DFT results

Q: What does HISS give for an atomically thin sheet of chromium sulfide chloride (bilayer, 0° twist, Cl atop Cl) (remark: doubtful)?
A: The E_vac − E_VBM is 8.5 eV.